Simulation summary

ordered AlAs0.8Sb0.2 (I-4, No. 82), +0.8% uniaxial strain parallel to [001]; HSE06; computed band-gap energy: 1.96 eV
RbCdClBr2 (P21/m, No. 11), biaxial ε_∥ = -0.75%, (001) plane; HISS; computed band-gap energy: 4.83 eV
C11b Cr2Al (I4/mmm), -1.6% biaxial strain in the (110) plane; HSE06; computed band-gap energy: 0.00 eV
magnesium zinc oxide Mg5ZnO6 (P-4m2, No. 115), under 6 GPa pressure; HSE06; computed band-gap energy: 4.01 eV
LiMnCl6 (C2/m), on the lattice of LiTcCl6; HISS; computed band-gap energy: 1.27 eV
indium(III) oxide (C2/m, No. 12); LDA (VWN); computed band-gap energy: 0.54 eV; vs experimental value: In2O3 (Ia-3): band gap 2.7 eV (300 K, indirect)
ordered VS0.5Te1.5 (P-3m1, No. 164); HSE06; computed band-gap energy: 0.00 eV
TlLaSTe (R3m, No. 160), at the lattice parameters of KLaSTe; HSE06; computed band-gap energy: 2.12 eV
Cs2KAsF6 (Fm-3m, No. 225); DD-RSH-CAM; computed band-gap energy: 8.52 eV
tantalum telluride TaTe (P-6m2, No. 187); HSE06; computed band-gap energy: 0.00 eV
Mg2BN2I (C2/c, No. 15); HSE06; computed band-gap energy: 4.51 eV
lanthanum nitride (P63/mmc, No. 194), at the lattice parameters of YN; HSE06; computed band-gap energy: 0.00 eV